Compound	Space group	Theory	ΔE_mix vs. F-43m NbIrPb and F-43m NbCoPb [meV/atom]
Nb4Co3IrPb4	P-43m	MS2	13.63